Simulation summary

Sc_Ru defect 3.0 Å below the Ru(10-10) surface
functional: r2SCAN+rVV10 on rescaled rev-vdW-DF2 geometries
remark: the same calculation in rev-vdW-DF2 missed its lab check on pure metals
formation energy of substitutional Sc on the Ru site (referenced to the elemental solids): -0.56 eV
energy of the impurity at this site relative to the same kind of site 4.6 Å deep (negative means more stable here): -0.24 eV

O vacancy with added N near the amorphous SiO<sub>2</sub>/amorphous InGaZnO<sub>4</sub> interface, 3.3 Å deep in a-InGaZnO<sub>4</sub>, measured from interface 1
functional: r²SCAN
remark: one site in one model; one charge is only metastable; the glass itself may hold the carrier; the passivant doesn't stay bonded at the defect; includes a wider rearrangement of the stack; an unsure charge correction; the same calculation in HSE06 missed its lab check
(+5/+4) charge transition level above the VBM of amorphous InGaZnO<sub>4</sub>: 2.33 eV

As vacancy near the Al<sub>2</sub>O<sub>3</sub>/In-terminated InAs(001) interface, 2.0 Å deep in InAs, from interface 1 at its cation-terminated top (001) face bordering Al<sub>2</sub>O<sub>3</sub>
functional: HISS
remark: one site in one model; one charge is only metastable; a nearby site is lower; a lower state of another sort isn't counted; includes a wider rearrangement of the stack; the defect moves or rebonds away from this site; the same calculation in HSE06 missed its lab check
+1/0 CTL relative to the InAs VBM: 1.33 eV
+1/-1 CTL relative to the InAs VBM: 1.36 eV

Al-terminated RuAl(100) with subsurface interstitial O, least tightly bound of 4 adsorbed O per cell (5.6 per nm²), incorporated at its most favorable site 2.15 to 4.3 Å into the slab, with the others kept on the surface
functional: rev-vdW-DF2
remark: this method missed its lab check on pure metals
energy with respect to surface-adsorbed O: 2.70 eV

Aurivillius-phase SBT in Cmc2<sub>1</sub>, In atom occupying a Bi lattice site, optimal growth conditions for doping, In at -2.98 eV and Bi at -1.73 eV on a chemical-potential scale where the pure elements are 0
functional: r2SCAN with HSE06 band edges
remark: a lower state may be missing; not checked against measurements
E<sub>form</sub> at the VBM (q = -1): 4.55 eV
E<sub>form</sub> at the VBM (q = -2): 7.79 eV

clean (-111) facet of monoclinic HfO<sub>2</sub>, reaction Sn(NMe2)4 → Sn(NMe2)3* + NMe2* (dissociative adsorption), lateral cell area of 1.31 nm²
functional: ωB97M-V//r2SCAN+rVV10
remark: r2SCAN+rVV10 missed its lab check on barriers; a higher saddle may lie on the way; a lower path may exist; crowded by its periodic images; the saddle covers only a later part of the step
activation barrier relative to the adsorbed state: 0.63 eV
E<sub>TS</sub> relative to separated reactants: -2.98 eV
maximum uphill energy along the reaction pathway, from any state to any later one: 0.63 eV

theta-Al2O3 in C2/m, Hf on Al's site next to N on O's site, in its lowest form at each charge
functional: DD-r2SCAN
remark: the supercell may bias an open shell's anisotropy; not checked against measurements
lowest of the three principal elastic dipole components, charge -1, Fermi level pinned to the VBM (positive = lattice dilation): 14.3 eV
median eigenvalue of P<sub>ij</sub> for q = -1 and E<sub>F</sub> = E<sub>v</sub> (positive = lattice expansion): 20.8 eV
largest principal value of the elastic dipole tensor in charge state -1 with the Fermi level at the VBM (positive for lattice expansion): 22.6 eV

oxygen vacancy with an added fluorine atom near the interface of orthorhombic Hf<sub>0.5</sub>Zr<sub>0.5</sub>O<sub>2</sub>(100) deposited on amorphous SiO<sub>2</sub>, 1.9 Å deep in a-SiO<sub>2</sub>, measured from interface 1
functional: HSE06
remark: one site in one model; a metastable level; this method missed its lab check
trap energy above the o-Hf<sub>0.5</sub>Zr<sub>0.5</sub>O<sub>2</sub> valence band maximum, +1/0 transition: 4.52 eV
trap energy above the o-Hf<sub>0.5</sub>Zr<sub>0.5</sub>O<sub>2</sub> valence band maximum, 0/-1 transition: 2.14 eV

3C-gallium(III) phosphide, native Ga interstitial, M<sub>tot</sub> = 1 μ_B at q = 0, M<sub>tot</sub> = 0 μ_B at q = -1
functional: r²SCAN
remark: one charge is never the lowest (negative U); from an extrapolated curve; such barriers missed their lab check, and real ones can be far lower
E<sub>b</sub>,n (classical, CC diagram, q = 0 before capture): 0.04 eV

F on O's site in amorphous In-Ga oxide (In:Ga = 1:1), at an O site originally bonded to Ga at 1.83 Å, In at 2.09 Å, In at 2.10 Å
functional: DD-PBE0
remark: a learned potential made the glass; not checked against measurements; one site in one model; includes a lasting rearrangement of the glass
energy of the oxygen vacancy filling reaction with half a molecule of F<sub>2</sub> (defect charge 0 unfilled and +1 filled, Fermi level at the conduction band minimum, negative if favoured): -4.56 eV

cluster of 4 Ta atoms on Pt(111), without surface reaction
functional: RPBE
remark: the same calculation in r2SCAN+rVV10 missed its lab check; rests on an intact structure that is metastable against reacting with the surface
E<sub>upright</sub>/heaped − E<sub>flat</sub>: 0.85 eV

Ti<sub>2</sub>AlC in P6<sub>3</sub>/mmc, Re atom occupying an Al lattice site
functional: RPBE on r2SCAN geometries
remark: not checked against measurements
Re impurity formation energy, referenced to bulk Re and bulk Al: 2.02 eV